First-principles data

compound	space group	theory	average bond length from Rb to its 10 closest atoms [angstrom]
Rb2TeSe4	C2/m, No. 12	DFT (PBEsol)	3.581